{"formula": "Si(100)(2×1)-I, one I atop each dimer atom", "case": "etch step (*Si)2(*SiI)SiI + HI(g) → (*Si)2SiI2 + *SiHI (HI breaking the Si-Si dimer bond), lateral cell area of 1.18 nm²", "xc": "rev-vdW-DF2//r²SCAN+rVV10", "remark": "r2SCAN+rVV10 missed its lab check on barriers; a lower path may exist; includes the strain of a crowded layer", "forward activation barrier starting from the adsorbed reactant [eV]": 2.15, "transition-state energy relative to the separated reactants [eV]": 1.94, "E_a,rev (from an intermediate) [eV]": 1.02, "effective barrier, defined as the largest rise from any state to a later state [eV]": 2.15}
{"formula": "α-cristobalite SiO2(101) with 4.9 Q3 silanols (single Si-OH) per nm²", "case": "reaction O-SiCl3* + H2O + H2O → O-SiCl2(OH)* + HCl + H2O (co-reactant's ligand exchange; following O-H* + SiCl4 → O-SiCl3* + HCl; the grafted Si is bonded to one O of the surface), 1.63 nm² slab cell", "xc": "rev-vdW-DF2//r²SCAN+rVV10", "remark": "r2SCAN+rVV10 missed its lab check on barriers; a higher saddle may lie on the way", "surface reaction barrier from the adsorbed reactant, E_act [eV]": 0.64, "transition-state energy relative to the separated reactants [eV]": -0.78, "reverse reaction barrier measured from an intermediate [eV]": 0.46, "ΔE‡_overall, largest rise from any state to a subsequent one, desorption step included [eV]": 1.33}
{"formula": "H-terminated Si0.5Ge0.5(100)-(2×1) (one H per dimer atom)", "case": "reaction Ru(tmm)(CO)3 → Ru(tmm)(CO)2* + CO (Ru(tmm)(CO)3 = tricarbonyl(trimethylenemethane)ruthenium), lateral cell area: 1.22 nm²", "xc": "ωB97M-V//r²SCAN+rVV10", "remark": "r2SCAN+rVV10 missed its lab check on barriers; one random arrangement of the alloy", "E_TS − E_IS, with the adsorbed state as initial state (IS) [eV]": 1.66, "transition-state energy relative to the separated reactants [eV]": 1.14}
{"formula": "amorphous Al2O3 (7.2 OH per nm²) with Mo(NMe2)4 chemisorbed at a surface O-H site as O-Mo(NMe2)3* after loss of one dimethylamine molecule", "case": "reaction Mo(NMe2)3* + H2 → MoH(NMe2)2* + HNMe2, lateral cell area: 1.11 nm²", "xc": "ωB97M-V//r²SCAN+rVV10", "remark": "not checked against measurements; a spin crossing wasn't calculated; a structure isn't fully relaxed; its electronic state is in doubt; one patch of a glass that a learned potential made; the path was followed in a higher electronic state; the precursor's own reaction is doubtful; the slab has a lower form", "E_TS − E_IS, with the adsorbed state as initial state (IS) [eV]": 0.96}
{"formula": "amorphous Si3N4 terminated with 4.3 F atoms and 4.3 NH groups per nm²", "case": "etch step (*N)2SiF2 + FNO(g) → (*N)SiF3 + *N(NO) (FNO breaking the Si-N back bond; once the site has reacted with 1 HF), Si site with initial bond lengths Si-F 1.58, 1.58 Å and Si-N 1.72, 1.74 Å, breaking the 1.72 Å bond, 1.16 nm² cell", "xc": "RPBE//r²SCAN+rVV10", "remark": "r2SCAN+rVV10 missed its lab check on barriers; a lower path may exist; its edge-sharing tetrahedra may be unusually reactive; one patch of a glass that a learned potential made; one site of one small amorphous model; the surface is metastable, as it has a lower form", "E(TS) − E(adsorbed reactants) [eV]": 0.88, "transition-state energy relative to the separated reactants [eV]": 0.83, "E_a,rev [eV]": 1.17, "overall E_a (max. rise from any state to a later state) [eV]": 0.98}